Computed values

bare Mo(110), ordered monolayer of the carboxylic acid C5H10O2 (R-COOH → RCOO* + ½ H2, R = butyl), 4.77 molecules per nm², 1 per cell by optB88-vdW on rev-vdW-DF2 geometries (remark: this kind of calculation missed its lab check; such changes were mostly too negative; noisy by about 0.05 eV; a carboxylate has bent over, and binds through its carbon too) => change in work function after coating (Δφ) -0.84 eV
lanthanum and tantalum co-doped tetragonal-phase HfO2 (P42/nmc), at 6.25% and 6.25% of cation sites, respectively, in-plane cell vectors of the polar phase's (001) plane scaled by -2% biaxial strain, own orientation of lowest energy, one special quasi-random Hf28La2Ta2O64 cell by r²SCAN (remark: the same calculation in r2SCAN+rVV10 missed its lab check; the tetragonal cell is distorted, and is tetragonal only on average) => orientationally averaged static dielectric constant, clamped cell 26.9, out-of-plane static dielectric constant at fixed strain, with the fourfold axis along the film normal 18.3, lowest principal static κ at fixed strain 18.2, ε2^S (static, ε1^S ≤ ε2^S ≤ ε3^S, principal values) 30.9, largest eigenvalue of the static dielectric tensor at fixed strain 31.6
reactant complex of the gas-phase ligand exchange Al(CH3CH(CH3)O)(CH3)2 + AlH3 → AlH(CH3)2 + AlH2(CH3CH(CH3)O), S = 0 by ωB97M-V//ωB97X-D3(BJ) (remark: not checked against measurements) => H − H(separated reactants) at 298 K -102.1 kJ/mol
free-standing (001) slab of tetragonal (P42/nmc) Hf0.5Zr0.5O2 with 6 cation layers, indices defined for lattice constants 3.6, 3.6, 5.2 Å, hafnium and zirconium occupying alternate planes, double-sided adsorption with 4 H2O per side in a 26 Å² cell by LDA on r²SCAN+rVV10 geometries (remark: not checked against measurements; the film left that phase as it relaxed, and what it became depends on the search) => slab energy in excess of the bulk crystal and free H2O at 0 K, divided by the total area of both surfaces -1.986 J/m2, energy above the monoclinic bulk (space group P21/c), with H2O referenced to the free molecule at 0 K -445.2 meV per cation
gaseous Co(O)H⁺, quartet, rearranged, cation of: hydridooxocobalt by ωB97X-D3(BJ) => Hirshfeld partial charge on cobalt 1.03 e, Hirshfeld partial charge on oxygen -0.26 e, Hirshfeld partial charge on hydrogen 0.22 e, Hirshfeld spin density on Co 2.65, Hirshfeld spin density on O 0.34, Hirshfeld spin density on H 0.01
the gas-phase reaction NbO(NEtMe)3 → NbO(NEtMe)2 + NEtMe by a collision-limit estimate on CCSD(T)//PBE0-D3(BJ) (remark: not checked against measurements) => log₁₀ of the upper-bound high-pressure-limit rate coefficient in s⁻¹ at 200 °C -18.0, log₁₀ of the upper-bound high-pressure-limit rate coefficient in s⁻¹ at 300 °C -11.2, log₁₀ of the upper-bound high-pressure-limit rate coefficient in s⁻¹ at 400 °C -6.4
AlN [P63mc], ordered alloy with Fe on 1 of 8 Al sites, wurtzite structure, neutral Al7FeN8 cell of symmetry P3m1, in tension along [0001], other stresses relaxed by r²SCAN => separation of the aluminum–nitrogen neighbours most extended by the load at 12.5% applied tensile strain 2.123 angstrom, separation of the aluminum–nitrogen neighbours most extended by the load at 15% applied tensile strain 2.232 angstrom, separation of the aluminum–nitrogen neighbours most extended by the load at 17.5% applied tensile strain 2.374 angstrom
InGaZnO4 (amorphous, quench rate = 270 K/ps), In atom (bonded to 5 O and 1 H; to 6 O without the defect; 1.97 Å from the defect) at an O vacancy holding one H (charge +1; as H on metal; the missing O was bonded to 2 In and 2 Ga; nearest metals Ga at 1.8 Å, In at 2.1 Å, Ga at 2.3 Å, In at 2.5 Å and In at 3.6 Å) by LAK on r²SCAN geometries (remark: such values missed their lab check, which had only other elements; a learned potential made the glass) => indium-115 quadrupolar coupling C_Q 102 MHz